Compound  Space group  Case  Method  Result
BeCu₂Br₄  I4̄2m  -  M06-SX  computed direct band gap 3.975 eV
InB₃P₄  P4̄m2  -  MACE-MPA-0 (machine-learned potential)  bulk modulus K 108 GPa
LaGa₂Si₂  P3̄m1  -  r2SCAN meta-GGA  mean atomic volume 22 Å3/atom
PdTl2Br6  Fm-3m  -  DFT (PBEsol)  νH 0.327; vL (polycrystal) 2.242 km s⁻¹; shear sound speed (polycrystalline) 1.137 km s⁻¹; Debye temperature ΘD from the average sound velocity 124.1 K
TaCu  P6̄m2  -  vdW-DF  single-crystal elastic constant C13 71.32 GPa; single-crystal elastic constant C33 263.2 GPa; single-crystal elastic constant C44 40.54 GPa; νH 0.364; vL (polycrystal) 4.065 km s⁻¹; shear sound speed (polycrystalline) 1.881 km s⁻¹
AgHg₂InS₄  Cm  -  DFT-LDA  E_form -0.4 eV/atom
ZrNbSiC  P6̄m2  in the unit cell of ZrNbAlC  HSE06 hybrid DFT  DOS within ~0.2 eV of EF 0.397 states/eV per atom
La₂NiZnB  P4/mmm  -  HSE06 hybrid DFT  DOS within ~0.4 eV of EF 0.623 states/eV per atom; maximum zone-centre vibrational frequency of the computational cell 698.0 cm⁻¹
Bi₂SeTe₂  C2/m  -  rVV10  maximum zone-centre vibrational frequency of the computational cell 142.0 cm⁻¹
W₄Nb₃Mo  Cm  +1.5% equibiaxial strain in (001), other strain components zero  rev-vdW-DF2  DOS within ~0.2 eV of EF 0.503 states/eV per atom
Ca₃Ag₂Ga  P4/mmm  -  MACE-MPA-0 (machine-learned potential)  mean atomic volume 25 Å3/atom
MgBeSi2As4  I-4  -  r2SCAN meta-GGA  hole conductivity effective mass (directional harmonic mean) 0.271 m₀